PBEsol predicts that Na₂CN₂(100) (C2/m) (film thickness 11.8 Å) has an ionization energy of 4.12 eV.

r²SCAN gives ordered MgSe₀.₅Te₀.₅(110) (I-42d) (film thickness 4.4 Å) an ionization energy of 6.40 eV.

HISS predicts that a sheet of HfZrTi2S8 (C2/m) (1 layer) has an ionization energy of 7.07 eV.

r²SCAN gives the (010) surface of AgAlTe2 (Pmn21) (8.8 Å film) an ionization energy of 4.99 eV.